YScGaN3 (space group P3m1) | PET-OMat-S (machine-learned potential) | formation energy: -1.19 eV/atom
Cd2Hg3Se5 (space group R3m) | DFT-r2SCAN | density: 6.930 g/cm³ | mean distance to the nearest neighbour: 2.666 Å | lattice constant a: 4.362 Å | lattice constant c: 53.28 Å | mean distance from the Se site to its 4 nearest neighbours: 2.669 Å
NiAg$_7$ (space group Fm$\bar{3}$m, cubic) | DFT-r2SCAN | formation energy: 0.12 eV/atom
Cd$_4$Zn$_3$S$_6$Se (space group R3m, rhombohedral), at 3 GPa | DFT-PBEsol | volume: 21.8 Å³/atom
Sn$_2$CN$_4$ (space group Aea2, orthorhombic), -1.2% uniaxial strain along [001] | BLYP | energy relative to the unstrained cell: 0.660 meV/atom | uniaxial stress, positive in tension: -0.897 GPa
C$_5$As$_4$ (space group R3c, rhombohedral) | DFT-r2SCAN | computed smallest direct gap: 2.182 eV
TaRu$_2$Sb (space group P4/mmm, tetragonal) | DFT-HSE06 | computed band gap: 0.00 eV
Co3MgC (space group Pm-3m), on the lattice of Co3ZnC | PBEsol+DMFT | computed band gap: 0.00 eV